[r2SCAN+rVV10] Ge2Mo3SiZr3 (P-62m): cell volume per atom = 17.1 Å3/atom
[MACE-MPA-0 (machine-learned potential)] DyCuOSe (P4/nmm), -2.25% biaxial strain in the (100) plane: cell volume per atom = 16.1 Å3/atom
[GGA-PBEsol] As4MgSn2Zn (Ama2): cell volume per atom = 26.3 Å3/atom
[r2SCAN meta-GGA] Ba2CuP2 (Cmc21): cell volume per atom = 29.5 Å3/atom
[r2SCAN+SOC] Ca2Ag2PbSn3 (Cm), at 0.5 GPa: cell volume per atom = 25.5 Å3/atom
[GGA-PBEsol] Fe3Si4 (C2/m), no spin: cell volume per atom = 12.4 Å3/atom
[HSE06 hybrid DFT] P2PbSi (I-42d): cell volume per atom = 22.4 Å3/atom
[GGA-PBEsol] OsTa3 (Pm-3n): cell volume per atom = 16.7 Å3/atom
[EAM (force field)] TaCoNi2 (Amm2), -1.5% biaxial strain in the (001) plane: cell volume per atom = 11.8 Å3/atom
[PET-MAD-S 1.6+D3(BJ) (machine-learned potential)] Bi3SbSe2Te4 (Pm), biaxially strained by +1% in the (010) plane: cell volume per atom = 32.6 Å3/atom
[HSE06+D3(BJ)] C5H4N2Se2 (P21/m), +2% biaxial strain in the (010) plane: cell volume per atom = 12.0 Å3/atom
[MACE-MPA-0 (machine-learned potential)] In3Al4P4As3 (R3m): cell volume per atom = 24.1 Å3/atom